First-principles data

Within TM, Ag₂Au₆Ge (Cmmm) is found to have a density of states within about 0.2 eV of the Fermi level of 0.330 states/eV per atom. The (1 1 0) face of AlMgRh₂ (P4/mmm) (d_slab = 8.5 Å) was studied in r²SCAN, where its density of states within about 0.2 eV of the Fermi level equals 0.503 states/eV per atom.